At the HSE06 level, magnesium cadmium sulfide (Mg2CdS3) [Cc] shows a calculated minimum vertical gap between the valence and conduction bands of 3.63 eV.
According to HSE06, copper zinc indium sulfide (Cu2ZnIn2S5) [Cm] has a calculated minimum vertical gap between the valence and conduction bands of 1.17 eV.
According to r2SCAN+rVV10, SrTeO4 [Pbcn] has a calculated minimum vertical gap between the valence and conduction bands of 3.21 eV.
According to HSE06, CsNa2Be6(BO3)5 [C2] has a calculated minimum vertical gap between the valence and conduction bands of 6.19 eV.